Simulation summary

compound	symmetry	case	method	remark	E_surf [J m⁻²]
hexagonal YH3O3	-	(10-10)-oriented surface, 10.8 Å thick film	WC	doubtful: it includes the strain energy of another functional's geometry	0.32
Ta2TiC2	C2/c, no. 15	(110)-oriented surface, 17.7 Å thick film	PET-OMAD-S (machine-learned potential)	-	3.71